We ran r²SCAN on the full screw dislocation in Al1 As1 in F-43m, cubic (Burgers vector b = 1/2⟨110⟩, ξ = ⟨110⟩, lowest-energy core configuration among those tried, dipole supercell, d_core–core = 19 Å) (remark: not checked against measurements) and found that its prelogarithmic factor Kb²/4π is 0.336 eV/Å and its excess volume per unit length, mean of two unlike cores is 2.5 Å³/Å.